DFT results

At the PBEsol level, Ba₂CrNbO₆ (barium chromium niobium oxide) (No. 225) (-1.6% uniaxial strain along [111]) (remark: not the ground state) shows a cell volume per atom of 12.6 Å³ per atom.
According to B3LYP, InAl₅As₃P₃ (No. 156) (-2.25% uniaxial strain along [11-20]) has a calculated smallest valence-to-conduction band gap at the same k-point of 2.312 eV.
At the PBEsol+D3 level, CO2 (P42/mnm) shows a lowest q = 0 optical phonon frequency ν_opt (minus sign if imaginary) of 120.5 cm-1.
According to rMS-RPBEl, Pb₃RuFe₂O₉ (lead ruthenium iron oxide) (No. 123) (remark: doubtful: the cells may be in different spin or electronic states, so their differences needn't come from the stated change) has a net spin moment of 0.60 μB per atom.
According to r2SCAN, BC2V6 (R-3) (+0.5% biaxial strain in the (0001) plane) has an electronic DOS in a window of about ±0.2 eV centered on the Fermi energy of 0.728 states/eV per atom, a total energy per atom referenced to zero strain of 0.891 meV per atom and a mean in-plane normal stress in the tension-positive convention of 2.614 GPa.
At the r2SCAN level, Cs2Mg2Zn6As3P3 (C2) (C2 order with 73% unlike pairs) shows a cell volume per atom of 23.2 Å³ per atom.
At the LDA level, RhAgPtAl₅ intermetallic (No. 156) shows an electronic DOS in a window of about ±0.2 eV centered on the Fermi energy of 0.217 states/eV per atom.
At the rVV10 level, NiO2 (P42/mnm) shows a cell volume per atom of 9.2 Å³ per atom.
At the PBEsol level, Ba₂FePbO₆ (barium iron lead oxide) (No. 225) (at 6 GPa) (remark: not the ground state) shows a calculated VBM–CBM gap of 0.00 eV.
According to HSE06, InGa₃Al₂N₆ (indium gallium aluminum nitride) (No. 21) has a calculated smallest valence-to-conduction band gap at the same k-point of 3.046 eV.
According to PBEsol, K₂SnSeTe (No. 11) (+2.25% uniaxial strain along [010], other dimensions held) has a calculated VBM–CBM gap of 0.80 eV.
According to HSE06, Mg5Hg2Se7 (R3m) (on the lattice of Cd5Hg2Se7) has a calculated VBM–CBM gap of 1.30 eV.